Simulation summary

compound & case & theory & remark & result \\
\hline
HF2⁻-induced splitting of Si(OH)F2-OSiH3 (SiO2 model cluster) at its Si–O bond under aqueous conditions & plus 2 explicit H2O, etchant conc. 1 M, proceeding associatively & ωB97M-V/C-PCM//B3LYP-D4 & this method missed its lab check; the change with temperature is unreliable & log10 of the Eyring rate per bond in s⁻¹ (80 °C, 1 mol/L of etchant) 6.1 \\
the aqueous cleavage of the Sc-N bond of Sc(OH)2(H2O)-NHSc(OH)2(H2O) (a cluster model of ScN) by HF & 3 further explicit waters, etchant at 1 mol/L, a path on which the metal first binds the new group & PBE0-D3(BJ)/SMD//B3LYP-D4 & this method missed its lab check; the change with temperature is unreliable; the metal has fewer neighbors than in many solids, so may react far more easily than its film; the metal may hold too few waters; ωB97M-V's barriers on metals are below measured ones; forms with a further bridge, which can be much lower, were left out & log10 of the Eyring rate per bond in s⁻¹ (80 °C, 1 mol/L of etchant) 5.0 \\
aqueous cleavage of the B-N bond of B(OH)2-NHB(NH2)2 (a cluster model of boron nitride) by HF2⁻ & plus 3 explicit H2O, etchant conc. 1 M, proceeding associatively & ωB97M-V/C-PCM//B3LYP-D4 & this method missed its lab check; the change with temperature is unreliable & log10 of the Eyring rate per bond in s⁻¹ (80 °C, 1 mol/L of etchant) 0.3 \\
aqueous Ga(OH)2(H2O)-OGa(OH)2(H2O) + H2SO4 reaction (Ga–O cleavage, Ga2O3 cluster model) & via initial addition of the incoming ligand to the metal, 1 M etchant as a preformed complex, 3 added explicit waters & LC-ωPBE-D3(BJ)/SMD//B3LYP-D4 & this method missed its lab check; the change with temperature is unreliable; the metal has fewer neighbors than in many solids, so may react far more easily than its film; the metal may hold too few waters; ωB97M-V's barriers on metals are below measured ones; forms with a further bridge, which can be much lower, were left out & log10 of the Eyring rate per bond in s⁻¹ (80 °C, 1 mol/L of preassociated etchant) 4.2; log10 of the Eyring rate per bond in s⁻¹ (160 °C, 1 mol/L of preassociated etchant) 5.7 \\
aqueous cleavage of the Ge-S bond of Ge(OH)3-SGeH3 (a cluster model of sulfur-passivated germanium) by acid hydrolysis with H3O⁺ & plus 3 explicit H2O, etchant conc. 1 M, proceeding associatively & PBE0-D3(BJ)/SMD//B3LYP-D4 & this method missed its lab check; the change with temperature is unreliable; probably too high, as the hydronium must stay beside the bond & log10 of the Eyring rate per bond in s⁻¹ (80 °C, 1 mol/L of etchant) -3.7; log10 of the Eyring rate per bond in s⁻¹ (160 °C, 1 mol/L of etchant) -2.7 \\
the aqueous cleavage of the Si-N bond of Si(NHSiH3)(OSiH3)(OH)-NHSiH3 (a cluster model of silicon oxynitride) by HF & 3 further explicit waters, etchant at 1 mol/L, associative path & PBE0-D3(BJ)/SMD//B3LYP-D4 & this method missed its lab check; the change with temperature is unreliable; ωB97M-V's Si-N barriers are far below those from measured etch rates & log10 of the Eyring rate per bond in s⁻¹ (80 °C, 1 mol/L of etchant) 3.3 \\
aqueous In(OH)2(H2O)-PH2 + HF reaction (In–P cleavage, InP cluster model) & 3 additional explicit waters, etchant concentration 1 mol/L, via initial coordination of the entering group to the metal & r²SCAN-D4/SMD//B3LYP-D4 & this method missed its lab check; the change with temperature is unreliable; the metal has fewer neighbors than in many solids, so may react far more easily than its film; the metal may hold too few waters; ωB97M-V's barriers on metals are below measured ones & log10 of the Eyring rate per bond in s⁻¹ (80 °C, 1 mol/L of etchant) 2.1 \\
the aqueous cleavage of the B-O bond of B(OH)2-OB(OH)2 (a cluster model of B2O3) by water & 3 further explicit waters, in pure water, associative path & LC-ωPBE-D3(BJ)/SMD//B3LYP-D4 & this method missed its lab check; the change with temperature is unreliable & log10 of the Eyring rate per bond in s⁻¹ (80 °C, in pure water) 4.3; log10 of the Eyring rate per bond in s⁻¹ (160 °C, in pure water) 4.4 \\
aqueous cleavage of the Si-O bond of Si(CH3)3-OSi(OH)3 (a cluster model of a silylated oxide or low-k film) by HF with HCl & 3 extra explicit H2O, [preassociated etchant] = 1 M, direct route, no adduct & LC-ωPBE-D3(BJ)/SMD//B3LYP-D4 & this method missed its lab check; the change with temperature is unreliable & log10 of the Eyring rate per bond in s⁻¹ (80 °C, 1 mol/L of preassociated etchant) -2.8 \\
Si–N acid hydrolysis with H3O⁺(aq) at SiF2-NH in cyclo-SiF2NH(SiH2NH)2 (Si3N4 cluster model) & plus 3 explicit H2O, etchant conc. 1 M, proceeding associatively & PBE0-D3(BJ)/SMD//B3LYP-D4 & this method missed its lab check; the change with temperature is unreliable; ωB97M-V's Si-N barriers are far below those from measured etch rates & log10 of the Eyring rate per bond in s⁻¹ (80 °C, 1 mol/L of etchant) 1.8; log10 of the Eyring rate per bond in s⁻¹ (160 °C, 1 mol/L of etchant) 2.0 \\
H2O2-induced oxidation in water of the Ge–Si linkage in a GeF3–SiH3 cluster representing SiGe & 3 more waters included explicitly, 1 mol dm⁻³ etchant, oxidation proceeds stepwise & r²SCAN-D4/SMD//B3LYP-D4 & this method missed its lab check; the change with temperature is unreliable; another path, with a much lower barrier, may be taken instead; ωB97M-V's barriers for Ge and SiGe are far above those from measured etch rates & log10 of the Eyring rate per bond in s⁻¹ (80 °C, 1 mol/L of etchant) 7.4 \\
F⁻ attack on Si(OH)3-H in water with cleavage of the Si–H bond & plus 3 explicit H2O, etchant conc. 1 M, proceeding associatively & PBE0-D3(BJ)/SMD//B3LYP-D4 & this method missed its lab check; the change with temperature is unreliable & log10 of the Eyring rate per bond in s⁻¹ (80 °C, 1 mol/L of etchant) 1.4 \\
the aqueous cleavage of the Si-O bond of Si(OH)3-OSi(OH)3 (a cluster model of SiO2) by HF with H3O⁺ & 3 further explicit waters, etchant at 1 mol/L, its parts already together, associative path & ωB97M-V/C-PCM//B3LYP-D4 & this method missed its lab check; the change with temperature is unreliable & log10 of the Eyring rate per bond in s⁻¹ (80 °C, 1 mol/L of preassociated etchant) 2.9 \\
HF2⁻-induced splitting of Si(OH)F2-OSi(OH)3 (SiO2 model cluster) at its Si–O bond under aqueous conditions & plus 3 explicit H2O, etchant conc. 1 M, proceeding associatively & r²SCAN-D4/SMD//B3LYP-D4 & this method missed its lab check; the change with temperature is unreliable & log10 of the Eyring rate per bond in s⁻¹ (80 °C, 1 mol/L of etchant) 6.0 \\
HOCl-induced oxidation in water of the Ge–Si linkage in a GeH2(SiH3)–SiH3 cluster representing SiGe & oxidation in a single elementary step, 1 molar etchant, 3 more waters included explicitly & ωB97M-V/C-PCM//B3LYP-D4 & this method missed its lab check; the change with temperature is unreliable; ωB97M-V's barriers for Ge and SiGe are far above those from measured etch rates & log10 of the Eyring rate per bond in s⁻¹ (80 °C, 1 mol/L of etchant) -6.2 \\
reaction of OH⁻(aq) with the low-k SiOCH model cluster SiF3-CH3 that cleaves the Si–C bond & no further explicit waters, etchant at 1 mol/L, associative path & LC-ωPBE-D3(BJ)/SMD//B3LYP-D4 & this method missed its lab check; the change with temperature is unreliable; with so few waters the separated reactants lie too high, so the etchant seems too reactive & log10 of the Eyring rate per bond in s⁻¹ (80 °C, 1 mol/L of etchant) -10.3 \\